Calculated properties

indium monoarsenide (InAs) in Pa-3 by DFT (LDA) → unit-cell parameter a 7.334 Å, D<sub>calc</sub> 6.389 g/cc, ⟨d<sub>NN</sub>⟩ 2.596 Å [experiment: InAs (F-43m): density = 5.655 g/cm³ (single crystal, 293 K)]
AlGa<sub>2</sub>BN<sub>4</sub> in Cm by MACE-MPA-0 (machine-learned potential) (remark: without LO-TO splitting) → highest-frequency Γ mode without LO–TO splitting 774 cm-1